LDA predicts that high quartz (SiO2) (+2% biaxial strain in the (11-20) plane) has a strain normal to the (11-20) plane of -2.120 %.

r2SCAN predicts that HfWC2 [R-3m] (+1.2% biaxial strain in the (11-20) plane) has a strain normal to the (11-20) plane of -0.685 %.

PBE gives FeGaO3 [R32, rhombohedral] (+1.2% biaxial strain in the (11-20) plane) (remark: not the ground state) a strain normal to the (11-20) plane of -1.053 %.

r2SCAN gives ScInO3 [P3m1, trigonal] (+1.2% biaxial strain in the (11-20) plane) a strain normal to the (11-20) plane of -1.107 %.

LDA predicts that Mg3S2Se [P-3m1, trigonal] (+2% biaxial strain in the (11-20) plane) has a strain normal to the (11-20) plane of -1.067 %.

PBEsol predicts that Cr2FeCoO6 [R3] (+0.5% biaxial strain in the (11-20) plane) has a strain normal to the (11-20) plane of -0.495 %.

PBE predicts that ordered Hg0.5Zn0.5Te [R3m, rhombohedral] (+3.6% biaxial strain in the (11-20) plane) has a strain normal to the (11-20) plane of -2.499 %.

r2SCAN gives Mo5HfCN5 [P3m1, trigonal] (-4.5% biaxial strain in the (11-20) plane) a strain normal to the (11-20) plane of 4.034 %.

PBE predicts that NiAs-type PtSb [P63/mmc] (+1% biaxial strain in the (11-20) plane) has a strain normal to the (11-20) plane of -1.229 %.

PBEsol gives Ga6SbAs5 [P3m1, trigonal] (+1.5% biaxial strain in the (11-20) plane) a strain normal to the (11-20) plane of -0.965 %.

PBEsol gives SnMgN2 [R3m, rhombohedral] (+2% biaxial strain in the (11-20) plane) a strain normal to the (11-20) plane of -1.170 %.

r2SCAN predicts that AlGaN2 [P3m1] (-2% biaxial strain in the (11-20) plane) has a strain normal to the (11-20) plane of 1.365 %.

PBEsol gives CrTi2CN2 [P-3m1, trigonal] (-0.75% biaxial strain in the (11-20) plane) a strain normal to the (11-20) plane of 0.436 %.

PBEsol gives MoTiHfN3 [P3m1, trigonal] (-1.5% biaxial strain in the (11-20) plane) a strain normal to the (11-20) plane of 1.606 %.

PBE predicts that Pb4SnS4Se [R3m] (-1.6% biaxial strain in the (11-20) plane) has a strain normal to the (11-20) plane of 1.216 %.

PBEsol predicts that ordered Sn0.125Si0.375Ge0.5 [P3m1, trigonal] (+0.5% biaxial strain in the (11-20) plane) has a strain normal to the (11-20) plane of -0.272 %.

PBEsol gives TaLi2SbO6 [R3, rhombohedral] (+1.2% biaxial strain in the (11-20) plane) a strain normal to the (11-20) plane of -0.678 %.

PBEsol gives ordered Ti2In0.5Al0.5N [P-6m2, hexagonal] (-2.4% biaxial strain in the (11-20) plane) a strain normal to the (11-20) plane of 1.633 %.

PBE predicts that SnSi4C5 [P3m1] (+1% biaxial strain in the (11-20) plane) has a strain normal to the (11-20) plane of -0.336 %.

PBEsol predicts that Co6WTa [P-6m2, hexagonal] (-0.75% biaxial strain in the (11-20) plane) has a strain normal to the (11-20) plane of 0.587 %.

PBE gives ordered ZnSe0.5Te0.5 [P3m1, trigonal] (+1.5% biaxial strain in the (11-20) plane) a strain normal to the (11-20) plane of -1.043 %.

PBE predicts that magnesite (MgCO3) [R-3c, rhombohedral] (-1.5% biaxial strain in the (11-20) plane) has a strain normal to the (11-20) plane of 0.792 %.

PBEsol predicts that ZnCdEuP2 [P3m1, trigonal] (-3% biaxial strain in the (11-20) plane) has a strain normal to the (11-20) plane of 2.301 %.

PBEsol predicts that rhombohedral Sb (+0.75% biaxial strain in the (11-20) plane) has a strain normal to the (11-20) plane of -0.468 %.

PBEsol predicts that Sn3Hf3N8 [R-3m, rhombohedral] (-2% biaxial strain in the (11-20) plane) has a strain normal to the (11-20) plane of 1.454 %.

r2SCAN gives IrRu3 [P-3m1, trigonal] (-1% biaxial strain in the (11-20) plane) a strain normal to the (11-20) plane of 0.664 %.

PBE predicts that NiCoO2 [R-3m, rhombohedral] (+2.4% biaxial strain in the (11-20) plane) has a strain normal to the (11-20) plane of -2.649 %.

PBE gives SnCdO3 [R32, rhombohedral] (-3% biaxial strain in the (11-20) plane) a strain normal to the (11-20) plane of 2.987 %.

PBE gives Ti3CN2 [P-3m1, trigonal] (+1.5% biaxial strain in the (11-20) plane) a strain normal to the (11-20) plane of -0.817 %.

r2SCAN predicts that Nb5N6 [P63/mcm, hexagonal] (+2% biaxial strain in the (11-20) plane) has a strain normal to the (11-20) plane of -1.278 %.

PBE gives PbMgSSe [R3m, rhombohedral] (-1.6% biaxial strain in the (11-20) plane) a strain normal to the (11-20) plane of 1.417 %.

PBEsol predicts that SnGe6Si [R3m] (-1% biaxial strain in the (11-20) plane) has a strain normal to the (11-20) plane of 0.548 %.